Computed values

- clean Si(001)-2×1, band of the bend of GeH bonded to three Si (2 modes per cell) at the reacting site after the step NH3(g) → NH2* + H* (at neighbouring atoms of two dimers in one row (bare Ge and bare Ge)), 2.4 nm² cell: rev-vdW-DF2 (remark: the product may have lower forms) intensity-weighted ⟨ν̃_harm⟩ 528 cm⁻¹
- (101) surface of α-cristobalite SiO2 with 4.9 Q³ silanols/nm², band of the Si-O stretch of O bonded to Si and Zn (one mode per cell) at the reacting site after the step Zn-O-H* + HfCl4 → Zn-O-HfCl3* + HCl (earlier: ZnMe2 binds at O-H and loses Me as CH4, then H2O replaces the grafted group's Me with OH, releasing CH4), 1.6 nm² cell: r2SCAN+rVV10 (remark: such values missed their lab check in r2SCAN+rVV10; the product may have lower forms) harmonic normal-mode frequency 1075 cm⁻¹, harmonic frequency with H replaced by D 1075 cm⁻¹